Q: What does r2SCAN+rVV10 give for a short-circuited metal-insulator-metal stack (metal: Pt(111), insulator: wurtzite Al0.67Sc0.33N(0001)) (8 cation planes thick, ordered alloy with zigzag chains of the rarer cation, fcc Pt strained to fit the film, abrupt single-domain model, with Hf in place of all the outermost cations at its top interface, polarized toward the top interface, at the interface that the polarization points toward) (remark: not checked against measurements)?
A: The areal density of Hf(film)–Pt(electrode) contacts is 43.4 per nm², the shortest distance from a film hafnium atom to an electrode platinum atom is 2.54 angstrom and the mean contact distance between the film's hafnium and the electrode's platinum atoms is 3.01 angstrom.